Computed values

Task: estimate the DFT (PBEsol) result for ordered In0.5Ga0.5Te in I4/mcm, tetragonal.
Answer: mass density 6.41 g/cm³, E_hull (compound itself excluded from the hull) 35 meV atom⁻¹ and N(EF) 0.10 per eV per atom

Q: What does r2SCAN+rVV10 give for SbAs3Te6 in P21/m, monoclinic (no spin)?
A: The mass density is 5.90 g/cm³ and the atomization energy per atom is 2.71 eV per atom.

Task: estimate the DFT (r2SCAN) result for TbMg3 intermetallic in Fm-3m, cubic.
Answer: mass density 3.95 g/cm³, E_hull (compound itself excluded from the hull) -24 meV atom⁻¹ and N(EF) 0.45 per eV per atom

In the lab, KBaPO4 (Pnma) shows a density of 4.14 g/cm³ (Eu-doped).
Task: estimate the DFT (r2SCAN) result for potassium barium phosphate (KBaPO4) in Pnma, orthorhombic.
Answer: mass density 4.13 g/cm³, E_hull (compound itself excluded from the hull) -33 meV atom⁻¹ and atomization energy per atom 5.41 eV per atom

Task: estimate the DFT (r2SCAN) result for ArEr9Ni18Al27 in P6/mmm, hexagonal (no spin).
Answer: mass density 6.53 g/cm³ and N(EF) 0.335 per eV per atom

Task: estimate the DFT (r2SCAN) result for the calcium cobalt oxide Ca2Co3O8 in R-3m, rhombohedral.
Answer: mass density 4.41 g/cm³, E_hull (compound itself excluded from the hull) 29 meV atom⁻¹ and atomization energy per atom 4.98 eV per atom

Q: What does r2SCAN+rVV10 give for BiOS in I4/mmm, tetragonal?
A: The mass density is 7.64 g/cm³, the E_hull (compound itself excluded from the hull) is 81 meV atom⁻¹ and the atomization energy per atom is 3.75 eV per atom.

Q: What does r2SCAN+D4 give for Ti3Se2S4 in P3m1, trigonal?
A: The mass density is 3.88 g/cm³, the E_hull (compound itself excluded from the hull) is 2 meV atom⁻¹ and the N(EF) is 0.11 per eV per atom.

Q: What does r2SCAN+rVV10 give for the sodium gold antimonide Na2AuSb in Cmcm, orthorhombic?
A: The mass density is 6.03 g/cm³ and the atomization energy per atom is 2.73 eV per atom.

Task: estimate the DFT (r2SCAN) result for IrPt7 intermetallic in Fm-3m, cubic.
Answer: mass density 21.35 g/cm³, E_hull (compound itself excluded from the hull) 48 meV atom⁻¹, atomization energy per atom 5.79 eV per atom and N(EF) 1.80 per eV per atom

Task: estimate the DFT (r2SCAN) result for the yttrium gallium oxide Y3GaO6 in Cmc21, orthorhombic.
Answer: mass density 5.42 g/cm³, E_hull (compound itself excluded from the hull) 1 meV atom⁻¹ and atomization energy per atom 6.67 eV per atom

Task: estimate the DFT (r2SCAN) result for CrCoPt2 intermetallic in P4/mmm, tetragonal.
Answer: mass density 14.92 g/cm³, E_hull (compound itself excluded from the hull) 46 meV atom⁻¹, atomization energy per atom 5.17 eV per atom and N(EF) 0.59 per eV per atom

Task: estimate the r2SCAN+rVV10 result for the nickel tin sulfide NiSnS in P213, cubic.
Answer: mass density 6.91 g/cm³, E_hull (compound itself excluded from the hull) -22 meV atom⁻¹, atomization energy per atom 4.28 eV per atom and N(EF) 0.11 per eV per atom

Task: estimate the DFT (r2SCAN) result for the potassium lithium sulfide KLiS in P4/nmm, tetragonal.
Answer: mass density 2.01 g/cm³, E_hull (compound itself excluded from the hull) -41 meV atom⁻¹ and atomization energy per atom 3.22 eV per atom

Experiment gives AlSb (F-43m) a density of 4218 kg/m³ (298 K) and a cohesive energy of 165 kcal/mol (zincblende).
Q: What does r2SCAN+rVV10 give for AlSb in F-43m?
A: The mass density is 4.23 g/cm³, the E_hull (compound itself excluded from the hull) is -238 meV atom⁻¹ and the atomization energy per atom is 3.51 eV per atom.

As measured, MgTe (phase not stated) has a cohesive energy of 2.86 eV per atom (heats of formation). As measured, MgTe (wurtzite, P63mc) has a density of 3.85 g/cm³.
Task: estimate the r2SCAN+rVV10 result for zincblende magnesium telluride (no spin).
Answer: mass density 3.78 g/cm³ and atomization energy per atom 3.19 eV per atom